Simulation summary

formula	space group	case	functional	remark	result
tetragonal MnCoSn₄ intermetallic	I422	-	r2SCAN	not the ground state	magnetic moment per atom 0.70 μ_B/atom
cubic NbCoPb intermetallic	F-43m	under biaxial strain of +1.5% in the (110) plane	PET-OMAD-S (machine-learned potential)	without LO-TO splitting	top zone-centre optical mode 235 1/cm